orthorhombic RbCu₃Cl₄ [I222] by r2SCAN → r2SCAN high-frequency relative permittivity 3.45
trigonal Na₂PbS₂ [P3̄m1] by r2SCAN → r2SCAN high-frequency relative permittivity 5.75